Formula  System  Method  Result
homogeneous gas reaction in which RhCl(CO) oxidatively adds PH<sub>3</sub> to afford RhH(PH<sub>2</sub>)Cl(CO)  -  ωB97X-D3(BJ)  Hirshfeld charge on the Rh in the first reactant 0.40 e; P-H distance (reacting bond in the second reactant) 1.42 Å; P-H Mayer bond order (reacting bond in the second reactant) 0.98; Hirshfeld charge on the P in the second reactant 0.02 e
homogeneous gas reaction in which RhCl(CO) oxidatively adds SiHCl<sub>3</sub> to afford RhH(SiCl<sub>3</sub>)Cl(CO)  -  ωB97X-D3(BJ)  Hirshfeld charge on the Rh in the first reactant 0.40 e; Si-H distance (reacting bond in the second reactant) 1.47 Å; Si-H Mayer bond order (reacting bond in the second reactant) 0.94; Hirshfeld charge on the Si in the second reactant 0.35 e
the gas-phase oxidative addition Rh(Me-amd)(CO) + HF → RhH(Me-amd)F(CO)  Me-amd: N,N'-dimethylacetamidinate  ωB97X-D3(BJ)  Hirshfeld charge on the Rh in the first reactant 0.21 e; F-H distance (reacting bond in the second reactant) 0.93 Å; F-H Mayer bond order (reacting bond in the second reactant) 0.97; Hirshfeld charge on the F in the second reactant -0.22 e
homogeneous gas reaction in which Rh(CH<sub>2</sub>CHCH<sub>2</sub>)(CO) oxidatively adds CH<sub>3</sub>OH to afford RhH(CH<sub>2</sub>CHCH<sub>2</sub>)(CH<sub>3</sub>O)(CO)  -  ωB97X-D3(BJ)  Hirshfeld charge on the Rh in the first reactant 0.19 e; O-H distance (reacting bond in the second reactant) 0.96 Å; O-H Mayer bond order (reacting bond in the second reactant) 0.98; Hirshfeld charge on the O in the second reactant -0.26 e
gas-phase oxidative addition Rh(hfac)(CO)<sub>2</sub> + HI → RhH(hfac)I(CO)<sub>2</sub>  hfac: hexafluoroacetylacetonate  ωB97X-D3(BJ)  Hirshfeld charge on the Rh in the first reactant 0.25 e; I-H distance (reacting bond in the second reactant) 1.61 Å; I-H Mayer bond order (reacting bond in the second reactant) 0.99; Hirshfeld charge on the I in the second reactant -0.06 e